DFT results

At the harmonic transition-state theory on r2SCAN+rVV10//rev-vdW-DF2 level, the reaction Zr(N(CH3)2)2(Cp)* → Zr(N(CH3)2)(Cp)* + N(CH3)2* on Si-terminated ZrSi2(021) (axes c < a < b) (remark: the same calculation in rev-vdW-DF2 missed its lab check on barriers; the barrier may be far too high, as the path may not begin at the reactant's lowest pose) shows a log10 of the forward rate constant in s⁻¹ (200 °C) of 10.7, a log10 of the forward rate constant in s⁻¹ (300 °C) of 11.2, a log10 of the forward rate constant in s⁻¹ (400 °C) of 11.5 and a log10 of the backward rate constant in s⁻¹ (300 °C, per site at unit coverages) of 2.6.

At the RPBE on r2SCAN geometries level, a substitutional Co dopant in Nb in Im-3m shows a magnetic moment of Co of 0.47 μB.

At the transition-state theory on HSE06-D3(BJ)//r2SCAN+rVV10 level, the reaction C8H18O3P* + H2 → OctPO3H2 + H* at a full inhibitor layer of octylphosphonic acid (bound by OctPO3H2 + OH* → PC8H18O3* + H2O; 0.7 per nm²) on methyl-functionalized amorphous SiO2 (model of SiOCH) with 2.8 Si-CH3/nm² and 1.4 OH/nm² (10 Pa gas pressure, 1.45 nm² cell) (remark: r2SCAN+rVV10 missed its lab check on layers' densities and losses; crowded by its periodic images; one patch of a glass that a learned potential made; the slab may have a lower form) shows a log10 of the net rate per site in s⁻¹, ignoring competing reactions (150 °C) of -13.9, a log10 of the net rate per site in s⁻¹, ignoring competing reactions (250 °C) of -10.7, a log10 of the net rate per site in s⁻¹, ignoring competing reactions (350 °C) of -8.5 and a log10 of the net rate per site in s⁻¹, ignoring competing reactions (450 °C) of -7.0.

At the HSE06 on r2SCAN geometries level, a Zn atom (neighbours O at 1.89, 1.89 and 1.98 Å; H at 1.70 Å; nearest metal Ga at 3.12 Å; 1.7 Å from the defect) at interstitial H (charge 0; as H on metal; nearest metals Zn at 1.7 Å, Zn at 1.7 Å, Ga at 3.1 Å, Ga at 3.2 Å and Zn at 3.4 Å) in amorphous InGaZnO4 (a-InGaZnO4) (remark: a learned potential made the glass; the structure isn't a minimum in HSE06; this form is never the stable one in HSE06) shows a net s spin on the atom (in its PAW sphere) of -0.011 electrons, a net p spin on the atom (in its PAW sphere) of 0.017 electrons and a net d spin on the atom (in its PAW sphere) of 0.061 electrons.

At the DD-PBE0 on HSE06 geometries level, Mn substituting for Hf in monoclinic HfO2 (-2 charge state, S = 5/2, symmetry close to C1) shows a net spin on all the Hf atoms of 0.04 electrons, a net spin on all the Mn atoms of 4.65 electrons and a net spin on all the O atoms of 0.31 electrons.

According to r2SCAN+rVV10//rev-vdW-DF2, CH3CNCH3/Al3Sc(111) with mixed Al/Sc termination (remark: the same calculation in rev-vdW-DF2 missed its lab check) has a formation energy (against CH4(g), NH3(g) and H2(g)) of 2.43 eV.

At the r2SCAN+rVV10//rev-vdW-DF2 level, CH3C(CH3)C(CH3)CH3(ads) on Ru(0001) (remark: the same calculation in rev-vdW-DF2 missed its lab check on binding energies) shows a harmonic free energy of adsorption at 10 Pa (200 °C) of -0.22 eV, a harmonic free energy of adsorption at 10 Pa (300 °C) of 0.07 eV and a harmonic free energy of adsorption at 10 Pa (400 °C) of 0.37 eV.

According to optB88-vdW//rev-vdW-DF2, the elementary step *CH2N → *CH2 + *N on the Hf/N-terminated (100) facet of HfN (remark: the same calculation in rev-vdW-DF2 missed its lab check; the program warned about an electronic state) has an activation barrier from the adsorbed reactant of 1.61 eV.

At the r2SCAN+rVV10 level, one Ar atom in amorphous Ta2O5 (at one cell's bottleneck, in a ring of 5 Ta and 5 O atoms, centred 1.9 Å from the nearest atom of the undisturbed glass, closest contact Ar to O 2.65 Å, at the transition state) (remark: a learned potential made the glass) shows a Bader charge of Ar of -0.03 e, a largest displacement of an atom of the glass of 0.81 Å and a strain energy of the glass of 0.62 eV.

According to HSE06 ΔSCF on r2SCAN geometries, a Ga atom (neighbours O at 1.83, 1.87 and 1.91 Å; H at 1.54 Å; nearest metal Ga at 3.10 Å; 1.54 Å from the defect) at interstitial H (charge -1; as H on metal; nearest metals Ga at 1.5 Å, Ga at 1.9 Å, Ga at 2.9 Å, Ga at 3.2 Å and Ga at 3.3 Å) in amorphous Ga2O3 (a-Ga2O3) (remark: not checked against measurements; a learned potential made the glass; usually not the lowest form at this charge; without the cell's charged background, about 0.2 eV higher per unit of positive charge) has a core-level Ga 2p binding-energy shift (relative to its element's mean in the defect-free film) of -0.17 eV.

According to r2SCAN meta-GGA, an O atom (of a hydroxyl; neighbours Zn at 1.99 Å (which has 4 O), In at 2.28 Å (6 O), In at 2.38 Å (4 O); H at 0.975 Å; 0.97 Å from the defect) at interstitial H (charge -1; as a hydroxyl; nearest metals Zn at 2.4 Å, In at 2.6 Å, In at 2.8 Å, In at 2.9 Å and In at 3.1 Å) in amorphous InGaZnO_x (In/Ga/Zn molar ratio 5/1/6) (remark: such values missed their lab check; a learned potential made the glass; metals trap two of the electrons, and in HSE06 such forms are almost never as stable as charge +1; includes a lasting rearrangement of the glass) has a quadrupole coupling C_Q of ¹⁷O of -5.44 MHz and a field-gradient asymmetry η of 0.57.

At the LC-ωPBE-D3(BJ)/SMD//B3LYP-D4 level, the aqueous cleavage of the Si-N bond of SiH(NH2)2-NHSiH3 (a cluster model of hydrogen-rich nitride or polysilazane) by HF with H3O⁺ (3 further explicit waters, etchant at 1 mol/L, its parts already together, an alternative to the lowest path found, associative path) (remark: this method missed its lab check; ωB97M-V's Si-N barriers are far below those from measured etch rates) shows a Gibbs energy barrier at 25 °C (largest rise from the reactants or any minimum reached first) of 31.5 kJ/mol.

At the r2SCAN meta-GGA level, an O atom (bonded to 1 In and 2 Ga; 2.94 Å from the defect) at interstitial H (charge -1; as H on metal; nearest metals In at 1.8 Å, Ga at 2.7 Å, In at 2.9 Å, Ga at 3.3 Å and Ga at 3.7 Å) in amorphous InGaZnO_x (In/Ga/Zn molar ratio 2/2/1) (remark: not checked against measurements; a learned potential made the glass; usually not the lowest form at this charge; includes a lasting rearrangement of the glass; without the cell's charged background, about 0.2 eV higher per unit of positive charge; with the core hole its sign may differ) shows an initial-state O 1s binding-energy shift (relative to its element's mean in the defect-free film) of 0.34 eV and an initial-state O 1s binding-energy shift (relative to the same atom without the defect) of 0.11 eV.

According to B2GP-PLYP-D3(BJ)//ωB97X-D3(BJ), the gas-phase dissociation HfF4(OH2) → HfF3(OH2) + F (remark: not checked against measurements) has a bond dissociation energy at 0 K of 6.97 eV.

At the rev-vdW-DF2 with HSE06 band edges level, vanadium substituting for In in ZB InP (μi = μi(pure element) for every species) (remark: not checked against measurements) shows a formation energy with Fermi level in mid gap of 0.53 eV and a most stable charge with Fermi level in mid gap of 0.00 e.

At the r2SCAN meta-GGA level, Y3Ru in Pnma (at the r2SCAN equilibrium geometry, lattice constants ordered c < a < b) shows a ballistic conductance per area (across the (001) plane) of 0.220 ×10¹⁵ S/m², a ballistic conductance per area (across the (100) plane) of 0.180 ×10¹⁵ S/m², a ballistic conductance per area (across the (010) plane) of 0.228 ×10¹⁵ S/m², a ballistic conductance per area (across the (110) plane) of 0.197 ×10¹⁵ S/m², a ballistic conductance per area (across the (101) plane) of 0.204 ×10¹⁵ S/m² and a ballistic conductance per area (across the (011) plane) of 0.220 ×10¹⁵ S/m².